Calculated properties

* tetragonal Ta2WSi2 in #127, (100) facet, 13.1 Å thin film: HISS (remark: doubtful: it includes the strain energy of another functional's geometry) E_surf 2.7 J/m^2
* trigonal Li2CeN2 in #164, (10-11) facet, 10.7 Å thin film: N12 E_surf 0.6 J/m^2
* trigonal CaCu2As2 in #164, (11-20) facet, 4.0 Å thin film: LDA (remark: doubtful: it includes the strain energy of another functional's geometry) E_surf 0.8 J/m^2
* V3Mo2Cr4 in P-3m1, (10-10) surface, 10.8 Å film: PBEsol E_surf 3.6 J/m^2
* hexagonal Mg3Zr4 in #176, (0001) facet, 7.5 Å thin film: HSE06 (remark: doubtful: it includes the strain energy of another functional's geometry) E_surf 1.4 J/m^2
* orthorhombic Sc2SbS in #62, (001) facet, 19.6 Å thin film: PET-MAD-S 1.6 (machine-learned potential) E_surf 1.4 J/m^2
* Ta2W4Mo in Cm, (010) surface, 4.5 Å film: r²SCAN+SOC (remark: doubtful: it includes the strain energy of another functional's geometry) E_surf 3.2 J/m^2
* rhombohedral IrRh2In4 in #166, (10-11) facet, 11.5 Å thin film: r²SCAN+SOC (remark: doubtful: it includes the strain energy of another functional's geometry) E_surf 1.4 J/m^2
* tetragonal indium bismuthide (InBi) in #129, (101) facet, 13.8 Å thin film: PBEsol E_surf 0.4 J/m^2
* orthorhombic La2AgCu in #31, (100) facet, 7.0 Å thin film: BEEF-vdW (remark: doubtful: it includes the strain energy of another functional's geometry) E_surf 0.9 J/m^2
* trigonal ZrNbAlC in #164, (10-10) facet, 8.3 Å thin film: r2SCAN E_surf 2.5 J/m^2
* tetragonal WPd3 in #139, (100) facet, 3.8 Å thin film: WC (remark: doubtful: it includes the strain energy of another functional's geometry) E_surf 2.3 J/m^2